First-principles data

the reaction CH3N(C)CH3* + O* → CH3N(C)CH2* + OH* on Ru(0001) / RPBE//rev-vdW-DF2 / activation barrier from reactants adsorbed at infinite separation 1.62 eV
reaction CuCl* + Al* → AlCl* + Cu* on Cu(111) / r²SCAN+rVV10//rev-vdW-DF2 (remark: the same calculation in rev-vdW-DF2 missed its lab check; the saddle is only one stage's, and another may be higher; a lower minimum lies just before the saddle; DFT didn't follow the whole path; the top lies below the separated reactants or products) / activation barrier from reactants adsorbed at infinite separation -0.18 eV
the reaction Ta(CH3)3Cl2* + AlH2* → Ta(CH3)3Cl* + AlH2Cl* on Al-terminated Al3Ta(110) / r²SCAN+rVV10//rev-vdW-DF2 (remark: the same calculation in rev-vdW-DF2 missed its lab check; an adsorbed state has a lower form, perhaps behind a barrier; the path may rise further; only an estimate, as no saddle converged) / activation barrier from reactants adsorbed at infinite separation 0.15 eV
reaction Ti(N(CH3)2)* + H* → Ti* + HN(CH3)2* on Si/Ti-terminated C54-TiSi2(131) (axes a < b < c) / r²SCAN+rVV10//rev-vdW-DF2 (remark: the same calculation in rev-vdW-DF2 missed its lab check) / activation barrier from reactants adsorbed at infinite separation 1.29 eV
reaction RhCl(PF3)2* + H* → Rh(PF3)2* + HCl* on the Rh(111) surface / optB88-vdW//rev-vdW-DF2 (remark: the same calculation in rev-vdW-DF2 missed its lab check; probably too high; only an estimate, as no saddle converged; the top lies below the separated reactants or products) / activation barrier from reactants adsorbed at infinite separation 1.38 eV
surface reaction AlH3I* + TiI3* → TiHI3* + AlH2I* on the Al-terminated γ-TiAl(110) surface / rev-vdW-DF2 (remark: this method missed its lab check; a bond is so stretched that an adsorbate may be little more than its pieces; the saddle is only one stage's, and another may be higher; DFT didn't follow the whole path) / activation barrier from reactants adsorbed at infinite separation 0.19 eV
the reaction AlF* + H* → Al* + HF* on Mo(111) / rev-vdW-DF2 (remark: this method missed its lab check) / activation barrier from reactants adsorbed at infinite separation 2.05 eV
the reaction Me-amd* + HI* → HMe-amd* + I* on Ir(111), HMe-amd: N,N'-dimethylacetamidine, Me-amd: N,N'-dimethylacetamidinate / rev-vdW-DF2 (remark: this method missed its lab check) / activation barrier from reactants adsorbed at infinite separation 0.23 eV